DFT results

Within HSE06, ScAlN2 (P4/nmm) (at 4.5 GPa) is found to have a lattice constant a of 3.053 Å, a lattice constant c of 8.379 Å, a density of 4.249 g/cm³, a mean distance to the nearest neighbour of 1.996 Å, a shortest distance from Al to its first shell of neighbours of 1.914 Å and a longest distance from Al to its first shell of neighbours of 2.160 Å.